Simulation summary

Formula, Symmetry, Method, Result, lab value
CaZrO3 (calcium zirconium oxide), No. 156, LDA, shear modulus (Hill average) 48.30 GPa; Young's modulus (Hill average) 131.5 GPa; elastic constant C11 266.1 GPa; elastic constant C12 182.2 GPa; elastic constant C13 103.2 GPa, CaZrO3 (Pnma): Young's modulus = 180 GPa (ceramic)
ordered Al0.5In0.3Ga0.2As, No. 6, PET-OMAD-S+D3(BJ) (machine-learned potential), shear modulus (Hill average) 31.31 GPa; Young's modulus (Hill average) 81.22 GPa; highest zone-centre vibration of the computed cell 373.9 cm⁻¹; energy of mixing from In4GaAs5 and Al4GaAs5 in the Cm structure 5.097 meV/atom; Poisson's ratio (Hill average) 0.297; Vickers hardness (empirical estimate) 4.727 GPa, -
NaAg3C2O6, P-3m1, MACE-MPA-0+D3(BJ) (machine-learned potential), shear modulus (Hill average) 7.24 GPa; Young's modulus (Hill average) 20.86 GPa; highest zone-centre vibration of the computed cell 1378 cm⁻¹; Poisson's ratio (Hill average) 0.440, -
ordered Zn0.5Hg0.5In2S4, No. 216, PET-OMAD-S (machine-learned potential), shear modulus (Hill average) 22.31 GPa; Young's modulus (Hill average) 60.55 GPa; highest zone-centre vibration of the computed cell 364.8 cm⁻¹; energy of mixing from ZnIn2S4 and HgIn2S4 in the Fd-3m structure 7.429 meV/atom; Poisson's ratio (Hill average) 0.357; longitudinal speed of sound in a polycrystal 4.362 km/s, -
SnPbSi4C5Ge, No. 6, PET-MAD-S 1.6 (machine-learned potential), shear modulus (Hill average) 94.14 GPa; Young's modulus (Hill average) 231.9 GPa; highest zone-centre vibration of the computed cell 819.2 cm⁻¹; energy of mixing from Sn2Si4C5Ge and Pb2Si4C5Ge in the Pm structure -12.33 meV/atom; Poisson's ratio (Hill average) 0.232; longitudinal speed of sound in a polycrystal 6.906 km/s, -
MgHfO3 (magnesium hafnate), No. 148, MACE-MPA-0 (machine-learned potential), shear modulus (Hill average) 73.58 GPa; Young's modulus (Hill average) 188.5 GPa; elastic constant C11 276.0 GPa; elastic constant C12 114.4 GPa; elastic constant C13 76.82 GPa; elastic constant C33 218.5 GPa, -
ordered LiCaSb0.25P0.25As0.5, No. 42, PET-OMAD-S (machine-learned potential), shear modulus (Hill average) 26.80 GPa; Young's modulus (Hill average) 66.15 GPa; highest zone-centre vibration of the computed cell 466.9 cm⁻¹; Poisson's ratio (Hill average) 0.234; longitudinal speed of sound in a polycrystal 4.935 km/s; transverse speed of sound in a polycrystal 2.908 km/s, -
pyrite-type stannic oxide, -, PBEsol, shear modulus (Hill average) 105.4 GPa; Young's modulus (Hill average) 271.1 GPa; elastic constant C11 343.9 GPa; elastic constant C12 145.6 GPa; elastic constant C44 109.7 GPa; Poisson's ratio (Hill average) 0.287, "SnO2 (P42/mnm): Young's modulus = 263 GPa (298 K), Poisson's ratio = 0.29 (298 K); SnO2 (cassiterite (rutile structure), P42/mnm): shear modulus = 101.8 GPa (298 K, isotropic average)"
ordered In2Te1.5S1.5, No. 1, PBEsol, shear modulus (Hill average) 12.70 GPa; Young's modulus (Hill average) 31.88 GPa; highest zone-centre vibration of the computed cell 326.9 cm⁻¹; energy of mixing from In2S3 and In2Te3 in the Imm2 structure 17.87 meV/atom; Poisson's ratio (Hill average) 0.255; longitudinal speed of sound in a polycrystal 2.756 km/s, -
MgSiO3 (magnesium metasilicate), No. 12, SevenNet-0 (machine-learned potential), shear modulus (Hill average) 72.92 GPa; Young's modulus (Hill average) 178.0 GPa; highest zone-centre vibration of the computed cell 1007 cm⁻¹; Poisson's ratio (Hill average) 0.221; longitudinal speed of sound in a polycrystal 7.955 km/s; transverse speed of sound in a polycrystal 4.763 km/s, "MgSiO3 (bridgmanite, Pnma): transverse speed of sound = 6.69 km/s; MgSiO3 (enstatite, Pbca): Poisson's ratio = 0.22; MgSiO3 (enstatite, orthorhombic pyroxene): shear modulus = 75.7 GPa (298 K, isotropic average); MgSiO3 (perovskite, Pnma): longitudinal speed of sound = 10.7 km/s (300 K); MgSiO3 (phase not stated): Young's modulus = 90 GPa (ceramic)"
Ga12Te9Se2S, No. 157, PET-MAD-S 1.6+D3(BJ) (machine-learned potential), shear modulus (Hill average) 17.57 GPa; Young's modulus (Hill average) 43.52 GPa; highest zone-centre vibration of the computed cell 298.4 cm⁻¹; energy of mixing from Ga4Te3Se and Ga4Te3S in the P3m1 structure -0.719 meV/atom; Poisson's ratio (Hill average) 0.238, -
CsGeBrCl2, No. 8, PET-OMat-S (machine-learned potential), shear modulus (Hill average) 5.13 GPa; Young's modulus (Hill average) 12.84 GPa; highest zone-centre vibration of the computed cell 238.1 cm⁻¹; energy of mixing from CsGeCl3 and CsGeBr3 in the R3m structure 1.119 meV/atom; Poisson's ratio (Hill average) 0.252; longitudinal speed of sound in a polycrystal 2.162 km/s, -
ordered GaSb0.25As0.75, No. 215, PBEsol, shear modulus (Hill average) 37.70 GPa; Young's modulus (Hill average) 94.34 GPa; elastic constant C11 99.30 GPa; elastic constant C12 45.16 GPa; elastic constant C44 47.06 GPa; Poisson's ratio (Hill average) 0.251, -
PdPtAs4, No. 14, PET-OMAD-S (machine-learned potential), shear modulus (Hill average) 66.67 GPa; Young's modulus (Hill average) 170.8 GPa; highest zone-centre vibration of the computed cell 267.9 cm⁻¹; energy of mixing from PtAs2 and PdAs2 in the Pa-3 structure -1.512 meV/atom; Poisson's ratio (Hill average) 0.281; longitudinal speed of sound in a polycrystal 4.854 km/s, -
Ti3HfCN3, R3m, PET-OMat-S (machine-learned potential), shear modulus (Hill average) 160.1 GPa; Young's modulus (Hill average) 397.3 GPa; elastic constant C11 464.1 GPa; elastic constant C12 147.4 GPa; elastic constant C13 156.3 GPa; elastic constant C33 448.9 GPa, -
TiCoNi2Si2, Pmc21, PET-OMat-S (machine-learned potential), shear modulus (Hill average) 49.83 GPa; Young's modulus (Hill average) 136.2 GPa, -
ordered Ta0.75Nb0.25, No. 225, PET-OMAD-S (machine-learned potential), shear modulus (Hill average) 22.97 GPa; Young's modulus (Hill average) 65.93 GPa; highest zone-centre vibration of the computed cell 183.2 cm⁻¹; energy of mixing from Ta and Nb in the Im-3m structure 3.872 meV/atom, -
ScCuTe2, No. 156, PBE, shear modulus (Hill average) 23.16 GPa; Young's modulus (Hill average) 60.91 GPa; elastic constant C11 91.02 GPa; elastic constant C12 40.77 GPa; elastic constant C13 36.97 GPa, -
Cu4BiP3S4, No. 6, PET-MAD-S 1.6 (machine-learned potential), shear modulus (Hill average) 28.33 GPa; Young's modulus (Hill average) 75.10 GPa; highest zone-centre vibration of the computed cell 451.2 cm⁻¹, -
Ta5NbC2N4, Imm2, PET-OMat-S (machine-learned potential), shear modulus (Hill average) 170.4 GPa; Young's modulus (Hill average) 428.2 GPa; highest zone-centre vibration of the computed cell 733.1 cm⁻¹; energy of mixing from Ta3CN2 and Nb3CN2 in the Amm2 structure -10.43 meV/atom; Poisson's ratio (Hill average) 0.256; longitudinal speed of sound in a polycrystal 6.402 km/s, -
WCrSi4, No. 65, PET-OMat-S (machine-learned potential), shear modulus (Hill average) 162.2 GPa; Young's modulus (Hill average) 385.7 GPa; Poisson's ratio (Hill average) 0.189; longitudinal speed of sound in a polycrystal 7.533 km/s; transverse speed of sound in a polycrystal 4.663 km/s; elastic Debye temperature 652.4 K, -
PbSnI4, R-3m, LDA, shear modulus (Hill average) 8.25 GPa; Young's modulus (Hill average) 21.30 GPa; elastic constant C11 31.57 GPa; elastic constant C12 11.93 GPa, -
NaAu2CdGe2, No. 44, PET-OMat-S (machine-learned potential), shear modulus (Hill average) 14.29 GPa; Young's modulus (Hill average) 38.85 GPa, -
ordered Sc0.8Al0.2N, No. 12, PBEsol, shear modulus (Hill average) 158.5 GPa; Young's modulus (Hill average) 382.3 GPa; Poisson's ratio (Hill average) 0.206; longitudinal speed of sound in a polycrystal 9.966 km/s; transverse speed of sound in a polycrystal 6.062 km/s; elastic Debye temperature 905.9 K, -